Simulation summary

harmonic transition-state theory on rev-vdW-DF2 gives *CH₂C(OH)CHCO → *CH₂C(O)CHCO + *H over Rh(100) (remark: this method missed its lab check on barriers) a log10 of the forward rate coefficient in s⁻¹ at 200 °C of 9.6, a log10 of the forward rate coefficient in s⁻¹ at 300 °C of 10.2, a log10 of the forward rate coefficient in s⁻¹ at 400 °C of 10.6, a base-10 logarithm of the per-site reverse rate constant in s⁻¹ at 300 °C and unit coverages of 4.4 and a reactive sticking coefficient at 300 °C (log10) of 0.0.
harmonic transition-state theory on rev-vdW-DF2 gives the reaction Ir(MeCp)(chd)* → Ir(cyclo[C(CH2)CHCHCHCH])(chd)* + H* on Ir(211) (chd: 1,3-cyclohexadiene) (remark: this method missed its lab check on barriers; an adsorbate's ring lies on the surface, and has nearly left its metal) a log10 of the forward rate coefficient in s⁻¹ at 200 °C of -0.3, a log10 of the forward rate coefficient in s⁻¹ at 300 °C of 2.1 and a log10 of the forward rate coefficient in s⁻¹ at 400 °C of 3.7.
harmonic transition-state theory on r2SCAN+rVV10//rev-vdW-DF2 gives the reaction Si2H6* → 2 SiH3* on Co/Si-terminated CoSi(100) precovered with 13.7 Si per nm² (in-plane cell area 1.17 nm²) (remark: the same calculation in rev-vdW-DF2 missed its lab check on clean surfaces' barriers; the slab's lower magnetic state isn't used) a log10 of the forward rate coefficient in s⁻¹ at 200 °C of 1.7, a log10 of the forward rate coefficient in s⁻¹ at 300 °C of 3.4, a log10 of the forward rate coefficient in s⁻¹ at 400 °C of 4.6, a base-10 logarithm of the per-site reverse rate constant in s⁻¹ at 300 °C and unit coverages of -7.8 and a reactive sticking coefficient at 300 °C (log10) of -8.5.
harmonic transition-state theory on r2SCAN+rVV10//rev-vdW-DF2 gives the reaction MoO2(acac)2* → MoO2(CH3C(O)CHC(CH2)O)(acac)* + H* on Mo(321) precovered with 5.4 CO per nm² (1.67 nm² cell, acac: acetylacetonate) (remark: the same calculation in rev-vdW-DF2 missed its lab check on clean surfaces' barriers; the surface itself rearranges; the layer rearranges into a higher form than its reference, and a lower one may exist; may be too fast, as any rise to the separated fragments isn't counted) a log10 of the forward rate coefficient in s⁻¹ at 200 °C of 2.6, a log10 of the forward rate coefficient in s⁻¹ at 300 °C of 4.4, a log10 of the forward rate coefficient in s⁻¹ at 400 °C of 5.7 and a log₁₀ of the reaction probability per gas-surface collision at 300 °C, without blocking by the layer of 0.0.
harmonic transition-state theory on optB88-vdW//rev-vdW-DF2 predicts that the reaction Ru(C2H5)Cp(CO)2* → Ru(cyclo[CCHCHCHCH])(C2H5)(CO)2* + H* on Ru(10-15) precovered with 11.8 H per nm² (1.69 nm² cell) (remark: the same calculation in rev-vdW-DF2 missed its lab check on clean surfaces' barriers; only an estimate, as no saddle converged; may be too fast, as any rise to the separated fragments isn't counted) has a log10 of the forward rate coefficient in s⁻¹ at 200 °C of 6.5, a log10 of the forward rate coefficient in s⁻¹ at 300 °C of 7.5, a log10 of the forward rate coefficient in s⁻¹ at 400 °C of 8.2 and a log₁₀ of the reaction probability per gas-surface collision at 300 °C, without blocking by the layer of 0.0.
harmonic transition-state theory on optB88-vdW//rev-vdW-DF2 gives dissociation of adsorbed SiH₂I₂ into SiH₂I* and I* on Si-terminated CoSi₂(111) bearing 3.4 acetylacetonate per nm² (1.49 nm² cell, acac: acetylacetonate) (remark: the same calculation in rev-vdW-DF2 missed its lab check on clean surfaces' barriers; the surface itself rearranges; the layer rearranges into a lower form than its reference; the layer has a lower arrangement that the search missed; counts from the reactant's rearranged layer; the top may be too high, as its layer is in a higher form than the reactant's; the barrier may be too low, as DFT didn't follow the whole path; a lower path may have been missed) a log10 of the forward rate coefficient in s⁻¹ at 200 °C of 7.8, a log10 of the forward rate coefficient in s⁻¹ at 300 °C of 8.5 and a log10 of the forward rate coefficient in s⁻¹ at 400 °C of 9.0.
harmonic transition-state theory on RPBE//rev-vdW-DF2 gives the reaction AlH3(N(CH3)3)* → AlH3* + N(CH3)3* on Al-terminated RuAl(100) precovered with 13.0 F per nm² (in-plane cell area 1.07 nm²) (remark: the layer rearranges into a higher form than its reference, and a lower one may exist; an adsorbed state may be short-lived; the surface itself rearranges; only an estimate, as no saddle converged; may be too fast, as any rise to the separated fragments isn't counted) a log10 of the forward rate coefficient in s⁻¹ at 200 °C of 0.6, a log10 of the forward rate coefficient in s⁻¹ at 300 °C of 2.8 and a log10 of the forward rate coefficient in s⁻¹ at 400 °C of 4.4.
harmonic transition-state theory on optB88-vdW//rev-vdW-DF2 predicts that AlH₃Cl* + ZrCl₃* → ZrHCl₃* + AlH₂Cl* on the Al-terminated (110) surface of D0₂₃ ZrAl₃ (remark: the same calculation in rev-vdW-DF2 missed its lab check on barriers) has a lg(kf/s⁻¹) at 200 °C, site-normalised, unit coverages of 12.3, a lg(kf/s⁻¹) at 300 °C, site-normalised, unit coverages of 12.5, a lg(kf/s⁻¹) at 400 °C, site-normalised, unit coverages of 12.6 and a base-10 logarithm of the per-site reverse rate constant in s⁻¹ at 300 °C and unit coverages of 5.2.